Computed values

- non-crystalline SiO$_{2}$ with 4.1 F atoms per square nanometre, ligand transfer F* + GaCl3 → Cl* + GaFCl2, which hands Cl to a top Si atom (originally bonded to 3 O and 1 F), surface area of 1.45 nm² per cell: transition-state theory on ωB97M-V//r2SCAN+rVV10 with a CCSD(T) cluster correction (remark: r2SCAN+rVV10 missed its lab check on barriers; one patch of a glass that a learned potential made; the products lie above the transition state; the surface is metastable, as it has a lower form) base-10 logarithm of the forward rate per unoccupied site in s⁻¹, from the gas at 1 Torr, 150 °C -8.7, base-10 logarithm of the forward rate per unoccupied site in s⁻¹, from the gas at 1 Torr, 250 °C -6.9, base-10 logarithm of the forward rate per unoccupied site in s⁻¹, from the gas at 1 Torr, 350 °C -5.6, log10 of the first-order rate constant in s⁻¹ for reaction of the adsorbed reactant at 150 °C -4.3, log10 of the first-order rate constant in s⁻¹ for reaction of the adsorbed reactant at 250 °C -1.3, log10 of the first-order rate constant in s⁻¹ for reaction of the adsorbed reactant at 350 °C 0.8